DFT results

CrTaO4 (P2/m, #10) by r2SCAN+U -> ρ 7.27 g/cc, E_compound − E_competing phases 64 meV atom⁻¹
Ni5O8 (P63mc, #186) by r2SCAN+U -> ρ 5.62 g/cc, E_compound − E_competing phases 111 meV atom⁻¹
Mn3Sn2S2 (R-3m, #166) by DFT-r2SCAN -> ρ 5.70 g/cc, E_compound − E_competing phases 239 meV atom⁻¹, E_coh 3.58 eV/atom, Fermi-level density of states 0.45 per eV per atom
HfGeSi (Fdd2) by r2SCAN+rVV10 -> ρ 9.29 g/cc, E_compound − E_competing phases 112 meV atom⁻¹, E_coh 5.66 eV/atom, Fermi-level density of states 0.29 per eV per atom
Mg5Pd5Sb (R3m) by r2SCAN+rVV10 -> ρ 7.06 g/cc, E_compound − E_competing phases 55 meV atom⁻¹, E_coh 3.73 eV/atom, Fermi-level density of states 0.30 per eV per atom
Mg3GeSe4 (Cmmm, #65) by DFT-r2SCAN -> ρ 4.53 g/cc, E_compound − E_competing phases 70 meV atom⁻¹, E_coh 3.49 eV/atom
NiWO4 (P2/c, #13) by r2SCAN+U -> ρ 7.91 g/cc, E_compound − E_competing phases -62 meV atom⁻¹
BiNi2ScO6 (R3) by r2SCAN+U -> ρ 6.83 g/cc, E_compound − E_competing phases 7 meV atom⁻¹
TiTa2 (P-3m1, #164) by r2SCAN+D4 -> ρ 12.83 g/cc, E_compound − E_competing phases 55 meV atom⁻¹, Fermi-level density of states 1.24 per eV per atom
Ca2Lu3N4 (R-3m, #166) by DFT-PBEsol -> ρ 7.66 g/cc, E_compound − E_competing phases 24 meV atom⁻¹, Fermi-level density of states 0.09 per eV per atom
Li2CaGe2Te4 (R-3m, #166) by r2SCAN+rVV10 -> ρ 4.92 g/cc, E_compound − E_competing phases 100 meV atom⁻¹, E_coh 3.37 eV/atom
Pd5SnGe2 (I4/mcm, #140) by DFT-PBEsol -> ρ 10.69 g/cc, E_compound − E_competing phases 89 meV atom⁻¹, Fermi-level density of states 0.29 per eV per atom
CsCoMn2O6 (P63/mcm, #193) by r2SCAN+U -> ρ 4.43 g/cc, E_compound − E_competing phases -71 meV atom⁻¹
Au3SbS3 (R3c, #161) by DFT-r2SCAN -> ρ 8.37 g/cc, E_compound − E_competing phases 3 meV atom⁻¹, E_coh 3.27 eV/atom
MgAlIrS4 (Imma) by DFT-r2SCAN -> ρ 4.81 g/cc, E_compound − E_competing phases 80 meV atom⁻¹, E_coh 4.50 eV/atom
MgSi (P21/m) by DFT-r2SCAN -> ρ 2.30 g/cc, E_compound − E_competing phases 120 meV atom⁻¹, E_coh 3.22 eV/atom, Fermi-level density of states 0.21 per eV per atom
SeOClF (P21, #4) by r2SCAN+D4 -> ρ 3.13 g/cc
Rh2Si3Se3 (R-3, #148) by r2SCAN+rVV10 -> ρ 5.91 g/cc, E_compound − E_competing phases 57 meV atom⁻¹, E_coh 4.88 eV/atom
ZrSnTe3 (P21/m, #11) by DFT-HSE06 -> ρ 5.55 g/cc, E_compound − E_competing phases 43 meV atom⁻¹
Cs4HgCdSn2 (C2/m, #12) by r2SCAN+rVV10 -> ρ 5.02 g/cc, E_compound − E_competing phases 1 meV atom⁻¹, E_coh 1.85 eV/atom
Pt2SiS2 (Pbcn) by DFT-r2SCAN -> ρ 9.37 g/cc, E_compound − E_competing phases 248 meV atom⁻¹, E_coh 4.86 eV/atom
LiGe (Cmcm) by rev-vdW-DF2 -> ρ 3.87 g/cc, Fermi-level density of states 0.22 per eV per atom; vs experiment: LiGe (I41/a): density 3.75 g/cm³
CdInGaGeN4 (P21, #4) by DFT-r2SCAN -> ρ 6.69 g/cc, E_coh 3.90 eV/atom
LiCr(TeO3)2 (P3, #143) by r2SCAN+U -> ρ 4.95 g/cc, E_compound − E_competing phases 19 meV atom⁻¹